We ran r2SCAN on a Cl–Cl defect pair (Cl_O–Cl_O) in alpha-Al2O3 (q = +2) (remark: such values missed their lab check) and found that its initial-state chemical shift of the oxygen 1s binding energy for one atom 4.0 Å from the centre of the defect, referenced to the perfect lattice is 0.91 eV and its initial-state chemical shift of the oxygen 1s binding energy for one atom 4.4 Å from the centre of the defect, referenced to the perfect lattice is 0.90 eV.
When a N–Si defect pair (N_i–Si_Hf) in monoclinic HfO2 [P2_1/c, monoclinic] (q = +1) is calculated with r2SCAN (remark: such values missed their lab check), the initial-state chemical shift of the oxygen 1s binding energy for one atom 1.8 Å from the centre of the defect, referenced to the perfect lattice is 2.15 eV, the initial-state chemical shift of the oxygen 1s binding energy for one atom 1.9 Å from the centre of the defect, referenced to the perfect lattice is 1.92 eV, the initial-state chemical shift of the oxygen 1s binding energy for one atom 2.0 Å from the centre of the defect, referenced to the perfect lattice is 1.15 eV, the initial-state chemical shift of the O 1s binding energy with respect to the defect-free host, averaged over 2 atoms located 2.2 Å from the center of the defect is 1.13 eV, the initial-state chemical shift of the oxygen 1s binding energy for one atom 2.6 Å from the centre of the defect, referenced to the perfect lattice is -0.35 eV and the initial-state chemical shift of the oxygen 1s binding energy for one atom 2.7 Å from the centre of the defect, referenced to the perfect lattice is -0.65 eV.
When a Mg–As defect pair (Mg_Si–As_Si) in alpha-quartz SiO2 (q = -1) is calculated with r2SCAN (remark: such values missed their lab check), the initial-state chemical shift of the oxygen 1s binding energy for one atom 4.4 Å from the centre of the defect, referenced to the perfect lattice is -1.15 eV, the initial-state chemical shift of the oxygen 1s binding energy for one atom 4.5 Å from the centre of the defect, referenced to the perfect lattice is -1.11 eV, the initial-state chemical shift of the silicon 2p binding energy for one atom 4.6 Å from the centre of the defect, referenced to the perfect lattice is -0.12 eV and the initial-state chemical shift of the oxygen 1s binding energy for one atom 5.0 Å from the centre of the defect, referenced to the perfect lattice is -0.76 eV.
We ran r2SCAN on a N–F defect pair (N_O–F_O) in HfZrO4 [Pc, monoclinic] (polar orthorhombic polymorph, Hf/Zr ordered in alternate (001) layers, net charge +2, O sites with coordination shells [2 × Hf at 2.04–2.13 Å + 1 × Zr at 2.17 Å] and [2 × Zr at 2.04–2.16 Å + 1 × Hf at 2.13 Å]) (remark: such values missed their lab check) and found that its initial-state chemical shift of the oxygen 1s binding energy for one atom 3.3 Å from the centre of the defect, referenced to the perfect lattice is 0.21 eV, its oxygen 1s initial-state core-level shift (CLS) in binding energy with respect to the pristine crystal, for the one atom with the lower value among 2 inequivalent types 3.8 Å from the center of the defect is 0.23 eV, its O 1s BE shift vs. defect-free bulk in the initial-state approximation (single atom 3.8 Å from the defect centre, higher-valued of 2 environments at this distance) is 0.47 eV, its initial-state chemical shift of the oxygen 1s binding energy for one atom 4.0 Å from the centre of the defect, referenced to the perfect lattice is 0.18 eV, its initial-state chemical shift of the oxygen 1s binding energy for one atom 4.2 Å from the centre of the defect, referenced to the perfect lattice is 0.44 eV and its initial-state chemical shift of the oxygen 1s binding energy for one atom 5.7 Å from the centre of the defect, referenced to the perfect lattice is 0.49 eV.
When N replacing O (N_O) in monoclinic ZrO2 (-1 charge state, on the oxygen site with 4 zirconium neighbors between 2.15 and 2.27 Å) is calculated with r2SCAN (remark: such values missed their lab check), the initial-state chemical shift of the oxygen 1s binding energy for one atom 3.7 Å from the centre of the defect, referenced to the perfect lattice is -0.19 eV, the initial-state chemical shift of the oxygen 1s binding energy for one atom 4.0 Å from the centre of the defect, referenced to the perfect lattice is -0.26 eV and the initial-state chemical shift of the oxygen 1s binding energy for one atom 4.3 Å from the centre of the defect, referenced to the perfect lattice is -0.30 eV.
We ran r2SCAN on interstitial O next to interstitial O in beta-Ga2O3 [C2/m] (charge 0, on the O site with 3 Ga at 1.84 to 1.94 Å) (remark: such values missed their lab check) and found that its initial-state chemical shift of the O 1s binding energy with respect to the defect-free host, averaged over 2 atoms located 1.4 Å from the center of the defect is 1.15 eV, its oxygen 1s initial-state core-level shift (CLS) in binding energy with respect to the pristine crystal, for the one atom with the lower value among 2 inequivalent types 2.1 Å from the center of the defect is -0.51 eV, its initial-state O 1s core-level binding energy shift relative to the pristine crystal, averaged over 2 atoms at 2.1 Å from the defect center (higher value of 2 inequivalent site types at that distance) is 1.80 eV, its initial-state chemical shift of the O 1s binding energy with respect to the defect-free host, averaged over 2 atoms located 3.1 Å from the center of the defect is -0.10 eV, its initial-state chemical shift of the oxygen 1s binding energy for one atom 3.5 Å from the centre of the defect, referenced to the perfect lattice is -0.28 eV and its initial-state chemical shift of the O 1s binding energy with respect to the defect-free host, averaged over 2 atoms located 3.6 Å from the center of the defect is -0.30 eV.
When Ga on Zn's site next to Mg on Zn's site in InGaZnO4 [P2/m] (Ga and Zn ordered in rows, charge +1) is calculated with r2SCAN (remark: such values missed their lab check), the initial-state chemical shift of the oxygen 1s binding energy for one atom 3.4 Å from the centre of the defect, referenced to the perfect lattice is 0.65 eV, the oxygen 1s initial-state core-level shift (CLS) in binding energy with respect to the pristine crystal, for the one atom with the lower value among 2 inequivalent types 3.5 Å from the center of the defect is 0.01 eV and the O 1s BE shift vs. defect-free bulk in the initial-state approximation (single atom 3.5 Å from the defect centre, higher-valued of 2 environments at this distance) is 0.48 eV.